Computed values

Task: estimate the r²SCAN ΔSCF on r²SCAN+rVV10 geometries result for an N atom (bonded to N and C) of gaseous benzotriazole (free molecule).
Answer: E_B(N 1s) (E_vac = 0, calibrated to one experimental line) 405.18 eV, XPS chemical shift of N 1s vs. N bonded to 3 H in NH₃(g) -0.34 eV, initial-state N 1s chemical shift referenced to N bonded to 3 H atoms in the free NH₃ molecule 1.36 eV and final-state relaxation contribution to the N 1s chemical shift from nitrogen bonded to 3 hydrogen atoms in the free NH₃ molecule -1.70 eV